Calculated properties

gallium monotelluride, two-dimensional structure | hybrid DFT (HSE06) | theoretical band gap 2.11 eV